TaPd₂Se₄ [C2/m] by r2SCAN+rVV10 → volume 21.1 Å³/atom
ScIrH₃ [P-3m1] by r²SCAN → volume 9.9 Å³/atom